Simulation summary

Task: estimate the HSE06 hybrid DFT result for La on Hf's site next to a vacancy of O in monoclinic HfO2 (P21/c) (charge 0, spin 1/2, on the O site with 3 Hf at a mean 2.08 Å, about C1 symmetry, nucleus: Hf with 6 O at 2.06 to 2.17 Å, with the most spin) (remark: hardly checked against measurements for such a metal; the orbital term is left out, and may be large; the isotropic part lacks core polarization).
Answer: Hf-177 isotropic HFCC 162 MHz and ¹⁷⁷Hf dipolar HFC A_dip (A∥ = A_iso + 2A_dip) 12.4 MHz